{"formula": "monoclinic hafnia", "sg": "P2_1/c", "case": "pair made of Hf-site Mg and O-site N", "xc": "HSE", "binding energy (positive if they attract) (Mg_Hf(0) + N_O(+2) → Mg_Hf–N_O(+2)) [eV]": 3.39, "binding energy (positive if they attract) (Mg_Hf(-2) + N_O(+2) → Mg_Hf–N_O(0)) [eV]": 1.82, "binding energy (positive if they attract) (Mg_Hf(-2) + N_O(-1) → Mg_Hf–N_O(-3)) [eV]": -0.75}